First-principles data

With r2SCAN meta-GGA, we obtain for MgNi in P63/mmc an electrons per atom (filled shells, Ni 3d) of 9.0 and a band centre from the Fermi level (filled shells, Ni 3d) of -1.58 eV.
With r2SCAN meta-GGA, we obtain for tetragonal MnCo2Al3 in P4/mmm a log moment slope with log volume of 2.66 and a hydrostatic bulk modulus of 129 GPa.
With r2SCAN+U+rVV10 shifted to the HSE06 gap, we obtain for monoclinic Cs3Cr2SnCl9 in C2 a refractive index at 589 nm (at 19° from a) of 2.07, a refractive index at 589 nm (along b) of 2.11 and a refractive index at 589 nm (at 17° from c) of 2.19.
Calculations on KTmSnCl6 in P312 with r2SCAN+rVV10 yield a formation energy of -2.11 eV per atom.
With r2SCAN+U shifted to the HSE06 gap, we obtain for triclinic Li5VO4 in P-1 an onset of direct absorption at 1 per μm of 3.23 eV, a theoretical onset above band gap of 0.06 eV, an onset of direct absorption at 10 per μm of 5.31 eV, a direct absorption at 589 nm of 0.00 per μm and an efficiency of an ideal solar cell 0.5 μm thick by direct absorption of 0.9 %.
With r2SCAN meta-GGA, we obtain for tetragonal Y2FeGa in P4/mmm an electrons per atom (filled shells, Ga 4p) of 2.3 and a band centre from the Fermi level (filled shells, Ga 4p) of -1.78 eV.
Calculations on rhombohedral CoPt4 in R-3m with r2SCAN meta-GGA yield a shear modulus of 76.5 GPa, a Young's modulus of 209 GPa, a Poisson ratio of 0.36, a density of 19.1 g/cm³, a hydrostatic bulk modulus of 252 GPa and a universal anisotropy index of 1.6.
Calculations on MnTi2SbO8 in Cmmm with r2SCAN+U yield a mean spins with what they induce (Mn) of 4 μB.
Calculations on trigonal CaHfIrO6 in P-31c with r2SCAN meta-GGA yield a hole mass (in the ab plane) of 3.8 m_e and a hole mass (along c) of 7.1 m_e.
With r2SCAN meta-GGA, we obtain for rhombohedral La3Ni7B2 in R-3m a unscreened plasma energy of free electrons of 3.14 eV, a least unscreened plasma energy over polarisations of 2.89 eV, a lowest plasmon of 11.96 eV, a sunlight absorbed by an opaque piece of 42 %, a daylight through a 10 nm film of 19 % and a width of hyperbolic range of 0.00 eV.
Calculations on Sc4Mg3Ru in P4/mmm with r2SCAN meta-GGA yield a volume of 21.8 Å³ per atom.
Calculations on trigonal FrAsTeO6 in P312 with r2SCAN meta-GGA yield a formation energy of -1.38 eV per atom.
Calculations on trigonal K2Fe(AsO4)2 in P-3 with HSE06 hybrid DFT yield a theoretical band gap of 1.66 eV.
With r2SCAN meta-GGA, we obtain for ScFeRhIr in F-43m a states at Fermi level with spin-orbit coupling of 0.37 per eV per atom and a cohesive energy with spin-orbit coupling of 5.66 eV/atom.
Calculations on cubic LuIrZn4 in F-43m with r2SCAN meta-GGA yield a field gradient Vzz (Lu) of 0.00 ×10²¹ V/m², a field gradient Vzz (Ir) of 0.00 ×10²¹ V/m², a field gradient Vzz (Zn) of -1.59 ×10²¹ V/m², a field gradient's asymmetry (Zn) of 0.00, a quadrupole coupling size (Zn) of 4.68 MHz and a highest NQR line (Zn) of 1.41 MHz.
Calculations on Tl3Pb2NbS6 in C2/m with r2SCAN+rVV10 yield a theoretical least direct gap of 0.80 eV and a theoretical band gap with spin-orbit coupling of 0.72 eV.